Simulation summary

According to v2-sregTM, the (111) surface of Mn3Ir (Pm-3m) (4.1 Å film) has a density of states within about 0.2 eV of the Fermi level of 1.074 states/eV per atom.